Calculated properties

When C10H10N6 in P-1 is calculated with r²SCAN+rVV10, the elastic modulus c$_{44}$ is 8.8 GPa, the elastic modulus c$_{55}$ is 4.5 GPa, the elastic modulus c$_{66}$ is 6.1 GPa, the elastic modulus c$_{14}$ is -0.2 GPa, the elastic modulus c$_{15}$ is -3.3 GPa and the elastic modulus c$_{16}$ is -2.1 GPa. When Rb$_{2}$PtNp$_{3}$O$_{12}$ in R-3m is calculated with r2SCAN meta-GGA, the electron effective mass is 2.10 m0. We ran r2SCAN meta-GGA on Sc$_{2}$NiAu in P4/mmm and found that its formation energy per atom is -0.65 eV atom⁻¹. When CaAs$_{4}$ in P4$_{1}$2$_{1}$2 is calculated with r²SCAN+rVV10, the modulus of elasticity in shear is 17.3 GPa, the modulus of elasticity is 45.7 GPa, the Poisson coefficient is 0.32, the calculated density is 4.21 g cm⁻³, the bulk modulus B is 43.2 GPa and the universal anisotropy index (5G_V/G$_{R}$ + K$_{V}$/K$_{R}$ − 6) is 0.92. When CoTaTe$_{2}$ in P3m1 is calculated with r²SCAN+rVV10, the nearest-neighbour bond length d(Co–Ta) is 2.44 angstrom and the nearest-neighbour bond length d(Co–Te) is 2.52 angstrom. When NaRb₂AsO₄ in P2₁/m, no. 11 is calculated with r2SCAN meta-GGA, the electron effective mass m$_{n}$* (density of states) is 0.44 m0, the effective density of states for electrons at T = 300 K is 7.3e+18 cm⁻³, the energy difference between the first and second conduction bands is 1.75 eV, the m$_{h}$* is 5.1 m0, the m$_{dh}$* is 8.3 m0 and the effective density of states at the valence band edge at 300 K is 6e+20 cm⁻³. We ran r2SCAN meta-GGA on Ba8PdPt2Au in P2/m and found that its elastic modulus c$_{44}$ is 10.9 GPa, its elastic modulus c$_{55}$ is 13.3 GPa, its elastic modulus c$_{66}$ is 10.0 GPa, its elastic modulus c$_{15}$ is 0.4 GPa, its elastic modulus c$_{25}$ is 0.9 GPa and its elastic modulus c$_{35}$ is 0.7 GPa. When Co$_{2}$ZnAl in P4/mmm is calculated with r2SCAN meta-GGA, the unsigned quadrupole coupling constant (QCC) of Zn is 2.02 MHz, the highest-frequency Zn NQR line is 0.554 MHz, the Al-site V$_{zz}$ is 0.24 ×10²¹ V/m², the η$_{Q}$(Al) is 0.39, the unsigned quadrupole coupling constant (QCC) of Al is 0.840 MHz and the highest-frequency Al NQR line is 0.245 MHz. When ErHPo in P-6m2 is calculated with r2SCAN meta-GGA (remark: 4f levels left out), the energy above the convex hull is 0.0 meV/atom, the calculated density is 10.38 g cm⁻³ and the spin-orbit-corrected formation energy per atom is -0.994 eV atom⁻¹. When Rb$_{3}$Zn$_{2}$MnF$_{9}$ in P-3m1 is calculated with r²SCAN+U, the electron effective mass m$_{n}$* (density of states) is 0.47 m0, the effective density of states for electrons at T = 300 K is 8.2e+18 cm⁻³, the spacing of the two lowest conduction bands in the spin channel of the CBM is 1.78 eV, the m$_{h}$* is 2.5 m0, the m$_{dh}$* is 4.1 m0 and the effective density of states at the valence band edge at 300 K is 2.1e+20 cm⁻³. When Ba$_{4}$In$_{3}$ in C2/c is calculated with r2SCAN meta-GGA, the first-neighbor distance r(In–In) is 3.08 angstrom, the first-neighbor distance r(Ba–Ba) is 3.54 angstrom and the nearest-neighbour bond length d(Ba–In) is 3.60 angstrom. When Sr$_{4}$PdAg in C2/c is calculated with r2SCAN meta-GGA, the orbital-resolved DOS at E$_{F}$ for Sr 4d (eV⁻¹ per Sr atom) is 0.57, the orbital-resolved DOS at E$_{F}$ for Pd 4d (eV⁻¹ per Pd atom) is 0.073 and the orbital-resolved DOS at E$_{F}$ for Ag 4d (eV⁻¹ per Ag atom) is 0.023. We ran r2SCAN meta-GGA on CuPO$_{4}$ in Pnma and found that its pressure coefficient of the band gap dE_g/dP is -5.8 meV/GPa, its computed derivative of the band gap with respect to ln V is 0.16 eV, its computed slope of the minimum direct gap vs. ln(V/V$_{0}$) is 0.11 eV and its bulk modulus B is 27.8 GPa. When Ti4Mo2Au3C3 in C2/c is calculated with r2SCAN meta-GGA, the C 2p orbital occupancy per atom is 3.3 and the centre of gravity of the occupied C 2p states with respect to the Fermi energy is -4.36 eV. We ran r2SCAN meta-GGA on ZrPd$_{2}$Zn in Fm-3m and found that its modulus of elasticity in shear is 25.2 GPa, its modulus of elasticity is 71.8 GPa, its Poisson coefficient is 0.42, its calculated density is 9.41 g cm⁻³, its bulk modulus B is 156 GPa and its universal anisotropy index (5G_V/G$_{R}$ + K$_{V}$/K$_{R}$ − 6) is 1.4. When Y$_{2}$AgGa$_{3}$ in P6$_{3}$/mmc is calculated with r2SCAN meta-GGA, the first-neighbor distance r(Ga–Ga) is 2.56 angstrom, the nearest-neighbour bond length d(Ag–Ga) is 2.61 angstrom and the nearest-neighbour bond length d(Y–Ga) is 3.04 angstrom.